First-principles data

sodium aluminum iodide (NaAlI$_{4}$) [#82], in the CuAlI$_{4}$ lattice by PBEsol (remark: without LO-TO splitting) → ω$_{max}$(Γ) 344 1/cm